PET-OMat-S (machine-learned potential) predicts that ZrSi3C2Ge2 [P3m1] has a cell volume per atom of 17.3 Å^3/atom.

PET-OMat-S (machine-learned potential) gives CuAu-I-type GaAs0.5Sb0.5 ((001) in-plane biaxial strain of +3%) a strain-induced change in total energy of 11.96 meV atom⁻¹ and an avg. in-plane stress (+ = tension) of 2.283 GPa.

LDA gives ordered SnS1.5Se0.5 [P2_1/m] ((001) in-plane biaxial strain of -1.5%) a calculated energy band gap of 0.56 eV.

r²SCAN+D3(BJ) predicts that In5Ga3Se5S3 [Pm] (+3% biaxial strain in the (001) plane) has an electron effective mass m* of 0.12 m_e.

PBEsol gives Y2Ga2AlN5 [R-3m] (keeping the Y2Sc2AlN5 lattice) a calculated energy band gap of 0.94 eV.

PET-OMAD-S+D3(BJ) (machine-learned potential) predicts that In4TeSeS2 [P3m1] has a Voigt–Reuss–Hill shear modulus of 16.84 GPa, a Young's modulus (Voigt–Reuss–Hill average) of 43.46 GPa, a C11 of 67.12 GPa, a C12 of 26.07 GPa, a C13 of 19.72 GPa and a C33 of 50.50 GPa.

PBE+D3(BJ) predicts that AuScCl4 [C2/m] (under an applied pressure of 3 GPa) has a calculated energy band gap of 0.80 eV.

PET-OMat-S (machine-learned potential) gives IrCu [P-6m2] (remark: without LO-TO splitting) a highest Γ-point phonon frequency of 233 cm^-1.